Formula & Space group & Case & Theory & Remark & Result \\
\hline
GaMoO4F & P4/nmm & at 4 GPa & HSE06 hybrid DFT & without LO-TO splitting & maximum zone-center phonon frequency (no LO-TO splitting) 1047 1/cm \\
TaNi$_{2}$B$_{2}$ & I4/mmm & - & RPA@r2SCAN & - & formation energy from the elements -0.48 eV per atom \\
TiNiIn$_{5}$ & P4/mmm & - & HSE06 hybrid DFT & - & bulk modulus K 84 GPa \\
Mg$_{3}$HfZr$_{2}$Ir$_{3}$Al$_{3}$ & Imm2 & - & PET-OMAD-S (machine-learned potential) & - & volume per atom 16.4 Å³/atom \\